Calculated properties

Crystal  Space group  System  Theory  Remark  Result  expt.
Ba2CuAgN  P4/mmm  -  SOGGA  -  lowest optical phonon at the zone centre (negative if imaginary) 35.51 cm⁻¹  -
monoclinic BiSb<sub>3</sub>S<sub>4</sub>Te<sub>2</sub>  Cm  +2% uniaxial strain along [010], other dimensions held  rVV10  -  lowest optical phonon at the zone centre (negative if imaginary) -43.66 cm⁻¹  -
wurtzite MgSe  P6<sub>3</sub>mc  -0.75% biaxial strain in the (11-20) plane  r²SCAN  -  lowest optical phonon at the zone centre (negative if imaginary) 59.48 cm⁻¹; mean electronic relative permittivity 4.239; long-wavelength refractive index (mean over directions) 2.059  unstrained MgSe (rock salt, Fm-3m): electronic permittivity = 5.9, refractive index = 2.44 (at 589 nm)
Al5P2AsN2  I-4m2  -  GGA-PBEsol  -  lowest optical phonon at the zone centre (negative if imaginary) 74.26 cm⁻¹; mean electronic relative permittivity 8.198; long-wavelength refractive index (mean over directions) 2.863  -
rhombohedral SnSi<sub>3</sub>  R-3m  -1.5% biaxial strain in the (0001) plane  r²SCAN  -  lowest optical phonon at the zone centre (negative if imaginary) 52.12 cm⁻¹  -
rhombohedral BaSrBiI  R3m  -  PET-OMat-S (machine-learned potential)  -  lowest optical phonon at the zone centre (negative if imaginary) 41.41 cm⁻¹  -
Ni2B  I4/mcm  -1.2% uniaxial strain along [001]  HISS  -  lowest optical phonon at the zone centre (negative if imaginary) 145.3 cm⁻¹  -
BaBi2O6  P-31m  -  PET-OMat-S (machine-learned potential)  -  lowest optical phonon at the zone centre (negative if imaginary) 77.99 cm⁻¹; mean lattice thermal conductivity at 300 K 3.466 W/(m K); lattice thermal conductivity across the c axis at 300 K 4.032 W/(m K); lattice thermal conductivity along the c axis at 300 K 2.334 W/(m K); mean lattice thermal conductivity at 300 K with a single isotope of each element 3.474 W/(m K)  -
CaYB4  P6/mmm  -  PET-OMat-S (machine-learned potential)  -  lowest optical phonon at the zone centre (negative if imaginary) 167.4 cm⁻¹  -
cubic Sr<sub>2</sub>AlTaO<sub>6</sub>  Fm-3m  on the lattice of Ba2AlTaO6  SG4  -  lowest optical phonon at the zone centre (negative if imaginary) 48.91 cm⁻¹; mean electronic relative permittivity 4.399; long-wavelength refractive index (mean over directions) 2.097; birefringence (extraordinary less ordinary index) 0.000  -
BiTeF  P3m1  -  r2SCAN+D3(BJ)  -  lowest optical phonon at the zone centre (negative if imaginary) 74.01 cm⁻¹  -
Ga4PAs2Sb  R3m  -  r²SCAN  -  lowest optical phonon at the zone centre (negative if imaginary) 44.72 cm⁻¹  -
InGaB2N4  I-42m  -  PET-OMAD-S (machine-learned potential)  -  lowest optical phonon at the zone centre (negative if imaginary) 206.3 cm⁻¹; mean lattice thermal conductivity at 300 K 33.48 W/(m K); lattice thermal conductivity across the c axis at 300 K 34.04 W/(m K); lattice thermal conductivity along the c axis at 300 K 32.38 W/(m K); mean lattice thermal conductivity at 300 K with a single isotope of each element 34.12 W/(m K)  -
tetragonal MgZrCu  P4/nmm  -  PET-OMat-S (machine-learned potential)  -  lowest optical phonon at the zone centre (negative if imaginary) 91.42 cm⁻¹  -
tetragonal InAsO<sub>4</sub>  I4<sub>1</sub>/a  -  GGA-PBEsol  -  lowest optical phonon at the zone centre (negative if imaginary) 119.9 cm⁻¹; mean electronic relative permittivity 4.763; long-wavelength refractive index (mean over directions) 2.182  -
trigonal In<sub>2</sub>AlP<sub>2</sub>As  P-3m1  -  SG4  -  lowest optical phonon at the zone centre (negative if imaginary) 85.10 cm⁻¹  -
triclinic Ca<sub>2</sub>V<sub>2</sub>O<sub>7</sub>  P-1  +1.5% uniaxial strain along [010]  r²SCAN  -  lowest optical phonon at the zone centre (negative if imaginary) 66.68 cm⁻¹; mean electronic relative permittivity 3.752; long-wavelength refractive index (mean over directions) 1.937  -
trigonal CaMn<sub>2</sub>As<sub>2</sub>  P-3m1  +1% biaxial strain in the (0001) plane  r²SCAN  not the ground state  lowest optical phonon at the zone centre (negative if imaginary) 91.55 cm⁻¹  -
tetragonal BeCN<sub>2</sub>  I-4m2  -2% uniaxial strain along [001]  r²SCAN  -  lowest optical phonon at the zone centre (negative if imaginary) 371.9 cm⁻¹  -
lithium niobate-type MgTiO<sub>3</sub>  -  -  GGA-PBEsol  -  lowest optical phonon at the zone centre (negative if imaginary) 241.5 cm⁻¹; mean electronic relative permittivity 5.158; mean lattice thermal conductivity at 300 K 11.41 W/(m K); lattice thermal conductivity across the c axis at 300 K 11.58 W/(m K); lattice thermal conductivity along the c axis at 300 K 11.06 W/(m K); mean lattice thermal conductivity at 300 K with a single isotope of each element 11.53 W/(m K)  MgTiO3 (R-3): thermal conductivity = 6.7 W/(m K) (ceramic, 298 K, 1.7% porosity), thermal conductivity = 7.53 W/(m K) (commercial dielectric ceramic grade)
Cu2CdCl4  P-42m  on the lattice of Cu2ZnCl4  GGA-PBEsol  -  lowest optical phonon at the zone centre (negative if imaginary) 32.60 cm⁻¹  -
orthorhombic SnCd<sub>6</sub>S<sub>3</sub>Te<sub>4</sub>  Imm2  -  PET-MAD-S 1.6 (machine-learned potential)  -  lowest optical phonon at the zone centre (negative if imaginary) 25.46 cm⁻¹  -
trigonal BaAlSb<sub>2</sub>O<sub>8</sub>  P-3m1  -  r²SCAN  -  lowest optical phonon at the zone centre (negative if imaginary) -77.01 cm⁻¹  -
rhombohedral MgCd<sub>2</sub>Zn<sub>2</sub>Te<sub>5</sub>  R3m  -  r²SCAN  -  lowest optical phonon at the zone centre (negative if imaginary) 22.69 cm⁻¹  -